Simulation summary

With r2SCAN with independent particles and HSE06's gap, where absorption reaches 1 per μm, we obtain for Ag2TiO3 (C2/m, no. 12) (remark: by direct transitions alone, 0.20 eV above the indirect gap) an optical absorption edge taken at α = 1 μm⁻¹ of 2.60 eV.

With r2SCAN, we obtain for LaBiS3 (P21/m, no. 11) (temperature: 300) a lattice thermal conductivity along the most conductive direction at 300 K (BTE, r2SCAN) of 2.31 W/mK, a mean κ_lat at 300 K with no phonon–isotope scattering (r2SCAN phonon BTE) of 1.53 W/mK, a mean phonon Γ/ω (r2SCAN, 300 K) of 3.3 %, a proportion of the phonon thermal conductivity due to interband tunnelling at 300 K in r2SCAN of 17 %, a four-phonon scattering fraction for heat-carrying modes at 300 K from the Boltzmann transport equation with r2SCAN of 8 % and a phonon mean-free-path at a normalised accumulated thermal conductivity of 0.5 at 300 K (Peierls–Boltzmann equation, r²SCAN) of 18.4 nm.

Calculations on ZnTe (P6422, no. 181) with r2SCAN yield a total magnetic moment per atom of 0.00 μ_B/atom.

With HSE06, we obtain for Ca2CdUO6 (P21/c, no. 14) a theoretical minimum direct band gap of 3.78 eV.